Simulation summary

According to r2SCAN, SrMg2Ir4Si4 (I-42m) (at 7.5 GPa) has a density of states N(E) averaged over approximately E_F ± 0.4 eV of 0.358 states/eV per atom. According to rev-vdW-DF2, TiMo2VTe8 (Pmm2) has a density of states N(E) averaged over approximately E_F ± 0.4 eV of 0.700 states/eV per atom, a spin polarisation near the Fermi level of -4.53 % and a largest local spin magnetic moment μ_spin of 0.431 Bohr magnetons. At the rVV10 level, MoReS4 (Pmmn) shows a density of states N(E) averaged over approximately E_F ± 0.4 eV of 0.461 states/eV per atom, a shear modulus (VRH average) of 30.87 GPa, a polycrystalline Young's modulus (Hill) of 77.04 GPa and a VRH Poisson's ratio of 0.248. At the r2SCAN level, Ni3Au6Sn2Bi (P3m1) shows a density of states N(E) averaged over approximately E_F ± 0.4 eV of 0.489 states/eV per atom. According to mTASK, VMo2PtTe8 (P2/m) (remark: doubtful) has a density of states N(E) averaged over approximately E_F ± 0.4 eV of 0.442 states/eV per atom, a spin polarisation near the Fermi level of 9.09 % and a largest local spin magnetic moment μ_spin of 2.232 Bohr magnetons. According to r2SCAN+D3(BJ)-ATM, Pd4In3 (R-3) has a density of states N(E) averaged over approximately E_F ± 0.4 eV of 0.345 states/eV per atom. At the LDA level, Mo3VSe3Te5 (P3m1) shows a density of states N(E) averaged over approximately E_F ± 0.4 eV of 0.240 states/eV per atom, a spin polarisation near the Fermi level of -11.16 % and a largest local spin magnetic moment μ_spin of 0.711 Bohr magnetons. At the HSEsol level, TiNiAl6 (C2) (-2.4% uniaxial strain along [100], other dimensions held) shows a density of states N(E) averaged over approximately E_F ± 0.4 eV of 0.279 states/eV per atom, a ΔE vs. the undeformed cell of 5.547 meV/atom and a tension-positive uniaxial stress of -5.311 GPa.